Crystal & Space group & System & Functional & Result \\
\hline
YMnFeGe2 & I-4m2 & -0.75% biaxial strain in the (001) plane & r2SCAN & density of states within about 0.2 eV of the Fermi energy 0.554 states/eV per atom; spin polarization near the Fermi level -28.69 %; max. atomic spin moment m_s 3.490 μB \\
rhombohedral Co4Cu & R-3m, rhombohedral & - & PBEsol+DMFT & long-time d-shell moment in the paramagnet (maximum over sites) 0.723 μB; instantaneous d-shell moment (maximum over sites) 1.590 μB; m*/m_band 2.095 \\